At the r2SCAN+rVV10 level, the (110) surface of ScHg2Sn (space group I4/mmm) shows a work function of 4.21 eV.

At the r2SCAN level, AlSr2SbO5 (space group Pca21) shows a volume of 16.0 Å³/atom.

According to r2SCAN, Co4V(110) (space group I4/m) has a surface energy of 2.81 J/m2.

At the an optimally tuned hybrid level, aluminium nitride shows a calculated band gap of 6.48 eV. In experiments on AlN (P63mc), the band gap is 6.2 eV (adamantine, 300 K).

According to r2SCAN, Mg2SbN3 (space group Cmme) (no spin) has a density of 4.44 g/cm³ and a cohesive energy of 3.81 eV/atom.

According to r2SCAN+rVV10, Fe2Ga2Te5 (space group P2) has a volume of 28.2 Å³/atom.

At the r2SCAN+DMFT at 600 K with a fixed double counting, paramagnetic level, Fe4KN4 (space group I4/m) (double counting: fixed, bands: r2scan, kelvin: 600) shows a paramagnet's gap by DMFT of 0.0 eV, a paramagnet's largest lasting local moment along one axis by DMFT of 1.08 μB and a largest instantaneous local moment along one axis by DMFT of 2.17 μB.

According to HSE06, Al2Be3C3 (space group R-3m) has a calculated band gap of 1.84 eV.

According to r2SCAN, BaGeO6S (space group P-1) has a volume of 14.5 Å³/atom.

According to r2SCAN+rVV10, Cu4SnTe4 (space group C2/m) has a formation energy of -0.11 eV/atom.

At the r2SCAN+U level, V4Mn3NdO12 (space group Im-3) shows a bulk modulus of 216 GPa.

At the r2SCAN level, diboron trioxide(0001) (space group R-3c) shows an ionization energy of 7.54 eV.